First-principles data

RPBE on r2SCAN geometries gives amorphous W$_{36}$Si$_{14}$N$_{50}$ with one W atom replaced by Ge (mean over sites) (remark: not checked against measurements; a learned potential made the glass; only 1 site gave a value; sites were chosen for an easy hop of the host's atom) a binding energy to a neighbouring W vacancy (positive if they attract) of 0.42 eV.